First-principles data

Hf$_{2}$Nb$_{4}$CN$_{5}$ (space group P3m1, #156), neutral hafnium vacancy defect (next to 3 C and 3 N), 48-atom host supercell, chemical potentials taken from the elemental phases by SCAN+rVV10 (remark: doubtful: it includes the strain energy of another functional's geometry) => formation energy E$_{f}$ 4.5 eV
Au$_{7}$Ag$_{5}$(010) slab (space group C2/m, #12), 13.0 Å thick by BEEF-vdW => work function φ 4.9 eV